First-principles data

LDA run on SiSn in Pmma, -1% uniaxial deformation along [010] finished: largest Si–ligand distance in the first coordination shell = 2.566 Å, mean ε_trans = 0.249 %
LDA run on C54 titanium disilicide in Fddd, +1.2% uniaxial deformation along [100] finished: largest Si–ligand distance in the first coordination shell = 2.769 Å, mean ε_trans = -0.164 %
LDA run on B27 titanium monosilicide finished: largest Si–ligand distance in the first coordination shell = 2.725 Å
PBE run on NiCoSi2 in Pmc2_1 finished: largest Si–ligand distance in the first coordination shell = 2.616 Å
PBE run on TiZrSi2 in Pmn2_1 finished: largest Si–ligand distance in the first coordination shell = 2.949 Å
PBE run on Ge3SiO8 in C2, +0.8% isotropic strain within the (010) plane finished: largest Si–ligand distance in the first coordination shell = 1.637 Å, strain along the (010) plane normal = -0.364 %
PBE run on Ni2GeSi in Pmc2_1, +1% isotropic strain within the (010) plane finished: largest Si–ligand distance in the first coordination shell = 2.806 Å, strain along the (010) plane normal = -0.959 %
PBEsol run on Ge3Si7 in Imm2, pressure: 2 GPa finished: largest Si–ligand distance in the first coordination shell = 2.377 Å, volume change = -2.181 %
PBE run on Co5Pd3Si8 in Cm, +2% uniaxial deformation along [100] finished: largest Si–ligand distance in the first coordination shell = 2.695 Å, mean ε_trans = -0.698 %
PBE run on NiIr2CoSi4 in Pm, pressure: 4 GPa finished: largest Si–ligand distance in the first coordination shell = 2.738 Å, volume change = -1.991 %
PBEsol run on SnSi3O8 in P2/m, +1.6% biaxial strain in the (001) plane finished: largest Si–ligand distance in the first coordination shell = 1.853 Å, strain along the (001) plane normal = -1.573 %
PBEsol run on Ni3CoSi8 in C2/m, +1% uniaxial deformation along [010] finished: largest Si–ligand distance in the first coordination shell = 2.682 Å, mean ε_trans = -0.262 %
PBE run on Ge4Si in C2/m, +0.8% isotropic strain within the (100) plane finished: largest Si–ligand distance in the first coordination shell = 2.460 Å, strain along the (100) plane normal = -0.359 %
PBE run on MoTiZr2Si8 in P2, +2% uniaxial deformation along [100] finished: largest Si–ligand distance in the first coordination shell = 2.965 Å, mean ε_trans = -0.490 %
r2SCAN run on W2GeSi3 in Pm, +3% uniaxial strain along [001] finished: largest Si–ligand distance in the first coordination shell = 2.787 Å, mean ε_trans = -0.422 %
r2SCAN run on PdPt5Ge2Si in Amm2, pressure: 9 GPa finished: largest Si–ligand distance in the first coordination shell = 2.536 Å, volume change = -3.869 %
PBE run on ZrHf2SiO8 in Cm, pressure: 5 GPa finished: largest Si–ligand distance in the first coordination shell = 1.857 Å, volume change = -7.128 %
r2SCAN run on SnSi5 in P2_1/m, +2% isotropic strain within the (001) plane finished: largest Si–ligand distance in the first coordination shell = 2.612 Å, strain along the (001) plane normal = -0.884 %
PBEsol run on Sn7Si in Cm, -1.5% isotropic strain within the (001) plane finished: largest Si–ligand distance in the first coordination shell = 2.662 Å, strain along the (001) plane normal = 1.234 %
PBE run on PtHfSi2 in Pmn2_1, -3% isotropic strain within the (100) plane finished: largest Si–ligand distance in the first coordination shell = 2.837 Å, strain along the (100) plane normal = 3.600 %
PBE run on GeSi3C3Sn in Pmm2, +3% uniaxial deformation along [100] finished: largest Si–ligand distance in the first coordination shell = 1.951 Å, mean ε_trans = -0.676 %
PBE run on SnSi2O6 in C2, +0.5% uniaxial deformation along [100] finished: largest Si–ligand distance in the first coordination shell = 1.642 Å, mean ε_trans = -0.119 %
PBE run on Co4HfZrSi4 in C2/m, +1% biaxial strain in the (100) plane finished: largest Si–ligand distance in the first coordination shell = 2.338 Å, strain along the (100) plane normal = -0.788 %
PBEsol run on PtZrSi in Pnma, +0.75% isotropic strain within the (001) plane finished: largest Si–ligand distance in the first coordination shell = 2.840 Å, strain along the (001) plane normal = -0.516 %
PBE run on Si3C2 in Cm, +0.8% uniaxial deformation along [010] finished: largest Si–ligand distance in the first coordination shell = 2.392 Å, mean ε_trans = -0.096 %
LDA run on GeSiO4 in Pc, -1.5% isotropic strain within the (001) plane finished: largest Si–ligand distance in the first coordination shell = 1.627 Å, strain along the (001) plane normal = 0.354 %
PBE run on MoGeSi in Cmmm, -2.4% uniaxial strain along [001] finished: largest Si–ligand distance in the first coordination shell = 2.756 Å, mean ε_trans = 0.370 %
PBE+D3(BJ) run on SiCO4 in Cmmm, at 2 GPa finished: largest Si–ligand distance in the first coordination shell = 1.670 Å, volume change = -2.783 %
PBE run on HfTi3Si4 in Pm, -4.5% biaxial strain in the (001) plane finished: largest Si–ligand distance in the first coordination shell = 2.881 Å, strain along the (001) plane normal = 4.541 %
r2SCAN run on MoPt2Si3 in Pmc21 finished: largest Si–ligand distance in the first coordination shell = 2.730 Å
r2SCAN run on ZrHfSi3 in Cc, -3.6% isotropic strain within the (001) plane finished: largest Si–ligand distance in the first coordination shell = 3.489 Å, strain along the (001) plane normal = 6.589 %
r2SCAN run on TiTaGe2Si2 in F222, -0.75% uniaxial strain along [100] finished: largest Si–ligand distance in the first coordination shell = 3.322 Å, mean ε_trans = 0.116 %